Calculated properties

## polar o-phase (Pca21) Hf0.5Zr0.5O2 (010) film with 6 layers of metal ions and vacuum on both sides, polar c axis, layer-by-layer Hf/Zr ordering, 1 adsorbed NH3 per face per 27 Å² surface unit cell
PBEsol on r2SCAN+rVV10 geometries results
remark: not checked against measurements; the bare film is only metastable
ΔE per adsorbed NH3 with respect to the clean film (negative when adsorption is favored): -1.526 eV

## bare (111)-oriented nickel surface, ordered monolayer of the thiol C12H26S (R-SH → RS* + ½ H2, R = dodecyl)
optB88-vdW on rev-vdW-DF2 geometries results
remark: not checked against measurements; a small difference, which magnifies errors; at one density or more, not fully relaxed
grafting energy per additional molecule between grafting densities of 4.81 and 5.50 nm⁻² (negative = favourable): -3.2 eV

## HfO2(001) (monoclinic, clean surface), Hf atom (bonded to 4 N, and to 2 O of the surface) of intact adsorbed Hf(NMe2)4, adsorbed at an areal density of 0.95/nm²
r2SCAN ΔSCF on r2SCAN+rVV10 geometries results
remark: its lab check passed, but had no case like this; the surface is metastable, as it has a lower form; partly dissociated, with a bond stretched by over 18%; includes a rearrangement of the slab; less sure for a transition metal in a compound
Hf 4f7/2 core-level shift with respect to the substrate line: -1.07 eV
ΔBE_initial(Hf 4f7/2) vs. substrate peak: -1.01 eV
final-state component of the Hf 4f7/2 CLS (referenced to the substrate line): -0.06 eV

## amorphous ternary oxide containing indium and zinc in a mole ratio of 5 to 1, In atom (neighbours O at 2.07, 2.11, 2.12, 2.12 and 2.17 Å; nearest metal In at 3.17 Å; 1.98 Å from the defect) at an O vacancy (charge +2; the missing O was bonded to 4 In; nearest metals In at 2.0 Å, In at 2.5 Å, In at 2.9 Å, In at 3.0 Å and Zn at 3.2 Å)
HSE06 on r2SCAN geometries results
remark: such values missed their lab check, which had only other elements; a learned potential made the glass; includes a lasting rearrangement of the glass
¹¹⁵In NMR quadrupolar coupling parameter C_Q: 216 MHz
electric field gradient asymmetry parameter: 0.45

## F-decorated As vacancy near the Al2O3 interface on the Ga-terminated GaAs(001) surface, 1.7 Å into the GaAs from interface 1, its upper cation-terminated (001) face against Al2O3
r²SCAN results
remark: one site in one model; one charge is only metastable; includes a wider rearrangement of the stack; its depth differs with its charge; the same calculation in HSE06 missed its lab check
trap energy E_T − E_V for the +2/0 transition, with respect to the GaAs valence band: -0.02 eV
trap energy E_T − E_V for the +1/0 transition, with respect to the GaAs valence band: -0.48 eV
trap energy E_T − E_V for the 0/-1 transition, with respect to the GaAs valence band: 1.38 eV
trap energy E_T − E_V for the 0/-2 transition, with respect to the GaAs valence band: 0.87 eV

## silicon-rich a-SiN:H ([H] = 13 at.%, cell composition Si52N56H16), reaction Si-H + H2 → Si-H + H2 of one molecule with one Si-H bond, at one 1.49 Å bond picked for a low transition state, with the attacked Si bonded to 1 H, 2 N and 1 Si, and the leaving H to 1 Si
r2SCAN+rVV10 results
remark: this method missed its lab check on reaction energies; the glass is a bond-switching model; an exchange, so it measures only a rearrangement of the glass
reaction free energy (25 °C, 1 bar of each gas, by-product in the gas phase): 0.00 eV
reaction free energy (400 °C, 1 bar of each gas, by-product in the gas phase): 0.00 eV
reaction free energy (900 °C, 1 bar of each gas, by-product in the gas phase): 0.00 eV

## wurtzite AlN in P63mc, B on Al's site next to Ge on Al's site, charge +1, atom: N with 1 B at 1.78 Å, 1 Ge at 1.91 Å and 2 Al at 1.96 Å, 1.8 Å from the defect
r2SCAN ΔSCF results
remark: such values missed their lab check
E_B(N 1s) − E_B(N 1s, perfect crystal): 1.29 eV
initial-state component of the nitrogen 1s XPS chemical shift, referenced to the defect-free host: 1.66 eV
ΔE_B(N 1s) due to final-state effects (vs. the pristine host): -0.37 eV

## single Sb atom adsorbed on Co(0001)
RPBE results
adatom spin moment magnitude (Hirshfeld) at the preferred adsorption site: 0.17 Bohr magnetons

## B1 PbS, boron atom occupying a sulfur lattice site (B_{S})
HSE results
distance between B and its nearest neighbor S in the +3 charge state: 1.79 Å
B displacement from the ideal lattice site, charge state +3: 3.06 Å
distance between B and its nearest neighbor Pb in the -3 charge state: 2.61 Å
B displacement from the ideal lattice site, charge state -3: 0.00 Å

## near-interface C_O plus H in an a-HfO2/a-In2O3 stack, depth in a-In2O3 = 6.4 Å, relative to interface 1
HSE results
remark: one site in one model; this method missed its lab check
C-13 Fermi contact hyperfine constant A_iso of the most spin-polarized atom, charge state +4: -12.2 MHz

## ZnInGaO4 in R3m, iron atom occupying a gallium lattice site (Fe_{Ga}), ordered model, q = +1, spin moment 4 μ_B
r2SCAN + T-matrix results
remark: not checked against measurements; the defect's scattering is probably a little low; a charged defect's resonance can depend on the cell's size; leaves out scattering by the defect's spin or reorientation; the change in the bonds probably reaches beyond the atoms calculated; the real, disordered material conducts heat much less well
ν_res, lowest resonant scattering frequency of phonons, sharp or broad, from phase shifts: 5.0 THz

## glassy Ga2O3, O atom (neighbours Ga at 1.81 Å (which has 4 O), Ga at 1.86 Å (5 O), Ga at 2.08 Å (4 O); 2.18 Å from the defect) at an O vacancy (charge 0; the missing O was bonded to 3 Ga; nearest metals Ga at 1.4 Å, Ga at 1.7 Å, Ga at 2.3 Å, Ga at 3.0 Å and Ga at 3.6 Å), broadening = 1 eV, energy calibrated to expt. ZnO peak
r2SCAN with a full core hole results
remark: such values missed their lab check; a learned potential made the glass
O K-edge absorption onset at a cross section of 0.25 Mb: 531.99 eV
intensity-weighted mean energy of the O K-edge absorption (528–548 eV): 538.82 eV
location of the 1st of 4 maxima in the O K-edge absorption cross-section: 534.2 eV
O K-edge XAS peak position (peak 2 of 4): 535.3 eV
O K-edge XANES peak position (peak 3 of 4): 538.7 eV
O K-edge NEXAFS peak position (4th of 4): 545.6 eV

## Al substituting for Co at the coincidence interface of B20 CoSi(001) with N-terminated TiN(111), solute coverage 1 atom per 1.15 nm², 6:15 coincidence cell, 0° rotation, TiN strained 1.5% and -2.4%
r²SCAN results
remark: not checked against measurements; an idealized interface, with no sites tried inside the TiN; r2SCAN probably overstates its magnetism; may not be fully relaxed; the host has moments that may be an artifact; the interface was relaxed in a higher electronic state; the solute relaxes over 1 Å off that site
segregation energy at the most stable site, relative to a substitutional site in bulk CoSi (negative = favorable segregation): -2.12 eV

## anatase TiO2, chromium atom occupying a titanium lattice site (Cr_{Ti}), charge 0, spin 1, about C2v symmetry, nucleus: Ti with 6 O at 1.94 to 1.98 Å, 3.75 Å from the atom with the most spin, mean of 2 alike
DD-PBE0 on HSE06 geometries results
remark: hardly checked against measurements for such a metal
isotropic part of the ⁴⁷Ti hyperfine tensor: 0.73 MHz
dipolar hyperfine constant T for ⁴⁷Ti (A∥ = a_iso + 2T): -0.08 MHz

## Ta(110) with 3.3×10¹⁴ Br/cm² on its terrace, etch step *TaBr2 + *Br → TaBr3(g) (the Ta is an adatom, and takes Br from the terrace), 1.23 nm² surface cell
RPBE//r2SCAN+rVV10 results
remark: not checked against measurements; other bonds change too
activation barrier: 0.91 eV
reverse reaction barrier with an intermediate as the initial state: 0.27 eV

## zincblende GaAs in F-43m, selenium–hydrogen complex (Se_{As}–H_{i}), lowest formation energy configuration for each q
HSE results
remark: the pair may not be bound
relaxation volume for q = +2, E_F at the VBM: 18.3 Å3
defect relaxation volume in charge state +2 at E_F = E_CBM: 56.1 Å3
minimum dE_f/dε over defect orientations for biaxial tensile strain in the (001) plane, q = +2, E_F at the VBM: -96 meV/%
biaxial strain coefficient of the defect formation energy ((001) plane, tensile positive), highest value over all orientations, charge state +2, Fermi energy at the valence-band edge: -93 meV/%
rate of change of the formation energy with uniaxial-stress tensile strain along [110], q = +2, Fermi energy at the valence band edge, lowest value over orientations: -62 meV/%
upper limit over orientations of the formation energy vs. tensile strain slope, uniaxial stress along [110], charge +2, Fermi energy at the valence band edge: -32 meV/%

## CH3OH adsorbed on Rh(211) precovered with 1.7 hfac per nm², 1.78 nm² cell, hfac: hexafluoroacetylacetonate
optB88-vdW//rev-vdW-DF2 results
remark: the same calculation in rev-vdW-DF2 missed its lab check on clean surfaces; the layer has a lower arrangement that the search missed; the search may have missed a lower arrangement of the layer
ΔE_ads (negative for stable adsorption): -1.31 eV

## zinc-blende InP in F-43m, Fe on In's site, charge -1, spin 2, about D2d symmetry, nucleus: In with 4 P at 2.56 Å, 8.34 Å from the atom with the most spin, mean of 8 alike
HSE results
remark: the isotropic part lacks core polarization
isotropic hyperfine coupling constant a_iso for ¹¹⁵In: 1.83 MHz
axial hyperfine parameter b for indium-115 (with A∥ = a + 2b): 0.10 MHz

## amorphous ternary oxide containing indium and gallium in a mole ratio of 2 to 1, O atom (bonded to 3 In and 1 Ga; 2.54 Å from the defect) at an O vacancy holding two H (charge 0; as two H on metals; the missing O was bonded to 2 In and 1 Ga; nearest metals Ga at 1.9 Å, In at 2.0 Å, In at 2.1 Å, In at 3.4 Å and In at 3.8 Å)
LAK on r2SCAN geometries results
remark: such values missed their lab check; a learned potential made the glass; the structure isn't a minimum in HSE06; includes a lasting rearrangement of the glass
C_Q(¹⁷O): -2.08 MHz

## one Zn atom on free-standing monolayer 1T-PtSe2 with one Pt vacancy, where it lands from above, in a periodic sheet of 47 atoms
r2SCAN+rVV10 results
highest occupied eigenvalue aligned to the electrostatic vacuum potential on the atom's side: -5.17 eV
lowest unoccupied level relative to vacuum on the atom side: -4.48 eV

## the reaction Al(CH3)2Cl* → Al(CH3)Cl* + CH3* on Al/Sc-terminated Al3Sc(111) precovered with 10.3 Sc per nm², 1.16 nm² cell
optB88-vdW//rev-vdW-DF2 results
remark: the same calculation in rev-vdW-DF2 missed its lab check on clean surfaces' barriers; the surface itself rearranges; the program warned about an electronic state; an adsorbed state may be short-lived; it may split as it lands; the barrier may be too high, as the path starts above the reactants' lowest state
activation energy from the adsorbed reactant: 0.71 eV

## amorphous In-Zn oxide (In:Zn = 2:1), O atom (bonded to 3 In and 1 Zn at 2.02 to 2.34 Å), defect-free, quenched sample 6
r²SCAN results
remark: such values missed their lab check; a learned potential made the glass
C_Q(¹⁷O): 4.97 MHz
electric field gradient asymmetry parameter: 0.29

## α-quartz SiO2(0001) with 9.7 geminal silanols per nm², band of the O-H stretch of weakly hydrogen-bonded OH bonded to Si (one mode per cell) at the reacting site after the step O-H* + HfCl4 → O-HfCl3* + HCl, cell area 1.4 nm²
r2SCAN+rVV10 results
remark: such values missed their lab check in r2SCAN+rVV10; the product may have lower forms
ω_harm: 3738 cm⁻¹
harmonic wavenumber with deuterium substituted for hydrogen: 2723 cm⁻¹

## θ-Al2O3 in C2/m, Ga on Al's site next to Hf on Al's site, in its lowest form at each charge
DD-r2SCAN results
remark: not checked against measurements
P_min (q = +1, E_F at VBM), lowest principal value of the elastic dipole tensor P_ij (P > 0 for expansion): 15.6 eV
middle eigenvalue of the elastic dipole tensor, charge state +1, E_F at the valence band maximum (positive for lattice expansion): 18.3 eV
elastic dipole tensor, max. principal value (q = +1, E_F at VBM, > 0 for expansion): 20.6 eV